First-principles data

Crystal, Space group, Functional, Computed VBM–CBM gap [eV], experiment
δ-Y2S3, "P2_1/m, no. 11", HSE06, 2.4, band gap 2.58 eV (monoclinic)